First-principles data

We ran r2SCAN meta-GGA on Sc2Rh3In [P-3m1] and found that its bulk modulus is 160 GPa.